DFT results

DFT (LDA) gives the (110) surface of AlN in Fm-3m (5.7 Å film) an E_vac − E_VBM of 4.81 eV. In experiments on AlN (P63mc), the ionisation energy is 9.5 eV (air-exposed epitaxial film, unchanged after sputter and anneal, synchrotron ARUPS).
SevenNet-0 (machine-learned potential) gives tetragonal TaNbSe8 in P422 a GH of 10.70 GPa, a modulus of elasticity (Hill average) of 28.17 GPa, an elastic stiffness coefficient c11 of 39.25 GPa, an elastic stiffness coefficient c12 of 24.92 GPa, an elastic stiffness coefficient c13 of 6.66 GPa and an elastic stiffness coefficient c33 of 77.90 GPa.
DFT-PBEsol predicts that Pb substituting for In in Sc3In2N5 in C2/m (1 in 6) (remark: doubtful) has a net spin magnetic moment per cell of 0.021 μ_B and a largest atomic spin magnetic moment of 0.004 μ_B.
DFT-r2SCAN predicts that the (11-20) surface of NiCu3 in R-3m (6.2 Å film) (remark: doubtful: it includes the strain energy of another functional's geometry) has a surface formation energy of 2.01 J m⁻².
DFT-PBE predicts that the (11-20) surface of TiMoN2 in P63/mmc (7.2 Å film) has a surface formation energy of 2.33 J m⁻².
DFT-r2SCAN predicts that thortveitite-type In2Si2O7 (remark: doubtful: it includes the strain energy of another functional's geometry) has a ΔEf of -2.54 eV per atom.
DFT-PBEsol gives CdHgZn3S5 in R3m a wavenumber of the lowest-lying optical phonon at the Brillouin zone centre (negative if imaginary) of 26.08 cm^-1.
rev-vdW-DF2 gives cubic In3GaSb4 in P-43m a ΔEf of -0.07 eV per atom.